Formula  System  Theory  Remark  Result
benzaldehyde adsorbed on β-Si3N4(0001) with 6.0 NH2 and 6.0 NH per nm²  molecular adsorption, coverage 0.67 nm⁻²  r2SCAN+rVV10  -  slab deformation energy 0.04 eV; distortion energy of the adsorbate, E$_{dist}$,ads 0.01 eV; adsorbate-slab interaction energy, excluding deformation energies -0.61 eV; ΔE$_{c}$,nl on adsorption (nonlocal dispersion term) -0.29 eV
FSG (SiOF) with 7 at.% F (modeled as Si$_{36}$F$_{8}$O$_{68}$)  one NH3 molecule, most stable location in one simulation box, center-to-nearest-atom distance in undisturbed glass: 1.19 Å, shortest contact: N···Si 1.97 Å  r2SCAN on r2SCAN+rVV10 geometries  not checked against measurements; the glass is a bond-switching model  ΔE$_{sol}$ (free gas → dissolved state, negative if exothermic) -0.29 eV